Calculated properties

ZrGeO4 (I41/amd), (110) surface, 4.7 Å film; r2SCAN+rVV10; E_surf 1.48 J m⁻²
CeCo2Ge2(100) surface (I4/mmm, no. 139), 8.0 Å film; SevenNet-0 (machine-learned potential); E_surf 1.08 J m⁻²